With RPA+ on r2SCAN's orbitals, we obtain for diffusion of the C_N-V_N complex in aluminum nitride (AlN) (net charge 0) (remark: this method missed its lab check) a (0 0 1) in-plane migration barrier of 5.08 eV.
With RPA+ on HSE06's orbitals, we obtain for Ge migration by the vacancy mechanism in TiO2 (rutile, on Ti's site, paired with a vacancy of Ti, charge -4) (remark: this method missed its lab check) an energy barrier to migration along [0 0 1] of 1.78 eV.
Calculations on In diffusing interstitially in 4H-silicon carbide (singly positive) with CCSD(T) embedded in RPA+ (remark: The program warned of gap_may_close; this method missed its lab check) yield a (0 0 1) in-plane migration barrier of 3.32 eV.
With r2SCAN meta-GGA, we obtain for diffusion of the La_Hf-V_Hf complex in monoclinic hafnium dioxide [P21/c, monoclinic] (net charge -5) a migration energy (E_m) parallel to [0 0 1] of 3.04 eV, a maximum saddle-point energy of jumps in which the solute moves of 2.70 eV, an upper limit on E_mig for (1 0 0) in-plane diffusion of 3.71 eV and an upper bound for the barrier height of long-range 3-D migration of 4.52 eV.
Calculations on Co migration by the interstitial mechanism in BN (zinc-blende, charge +1, unpaired electrons: 2) with HSE06 hybrid DFT (remark: this method missed its lab check) yield a migration energy for three-dimensional diffusion of 1.49 eV.